gaseous Pd(O2CH)2, name: bis(formato)palladium
functional: ωB97X-D3(BJ)
r(Pd-O) (center to ligand): 2.045 angstrom
smallest oxygen–palladium–oxygen angle: 64 °
maximum O–Pd–O valence angle: 180 °